{"compound": "hexagonal WC", "space_group": "P-6m2", "system": "+2.4% uniaxial deformation along [1-100]", "method": "PBEsol", "electronic density of states near the Fermi level (within about 0.2 eV) [states/eV per atom]": 0.152, "average Fermi velocity [10⁵ m/s]": 5.268, "strain energy per atom [meV atom⁻¹]": 10.76, "axial stress under uniaxial loading (tensile positive) [GPa]": 14.57}
{"compound": "Al5 Rh1 Ti2", "space_group": "C2/m", "method": "HSE06", "enthalpy of formation [eV atom⁻¹]": -0.47}
{"compound": "SnO", "space_group": "Pca21", "system": "+3% uniaxial strain along [100], other dimensions held", "method": "SCAN+rVV10", "onset energy of strong light absorption (abs. coeff. 10/μm) [eV]": 2.945, "reflectivity R(λ = 589 nm) [%]": 23.75, "n(589 nm)": 2.901, "imaginary part of the refractive index at 589 nm": 0.037, "n(193 nm)": 1.542, "imaginary part of the refractive index at 193 nm": 1.247, "experiment": "unstrained SnO (P4/nmm): refractive index 2.78 (at 589 nm)"}
{"compound": "Ta6V2Pd", "space_group": "Immm", "method": "r2SCAN", "average volume per atom [Å³ per atom]": 16.6}
{"compound": "Cd1 Fe5", "space_group": "Cmmm", "method": "MACE-MPA-0 (machine-learned potential)", "Hill shear modulus [GPa]": 55.01, "Hill Young's modulus EH [GPa]": 146.7, "isotropic Poisson ratio (VRH)": 0.334, "longitudinal sound velocity vl (polycrystalline) [km s⁻¹]": 5.194, "transverse acoustic velocity vT in polycrystalline form [km s⁻¹]": 2.594, "Debye temperature from elastic constants [K]": 366.1}
{"compound": "C4 Si1 Ti2 W1", "space_group": "P3m1", "method": "r2SCAN", "enthalpy of formation [eV atom⁻¹]": -0.08}
{"compound": "Mo2 S2 Se4 Ti1", "space_group": "P3m1", "method": "rMS-RPBEl", "reflectivity R(λ = 589 nm) [%]": 39.40, "n(589 nm)": 4.210, "imaginary part of the refractive index at 589 nm": 0.803, "n(193 nm)": 1.304, "imaginary part of the refractive index at 193 nm": 2.095}
{"compound": "dry ice (CO2)", "method": "r2SCAN+rVV10", "Hill shear modulus [GPa]": 6.21, "Hill Young's modulus EH [GPa]": 16.21, "elastic stiffness c11 [GPa]": 19.45, "elastic stiffness c12 [GPa]": 11.07, "elastic stiffness c44 [GPa]": 8.09, "experiment": "Young's modulus 13.12 GPa (solid, 80 K)"}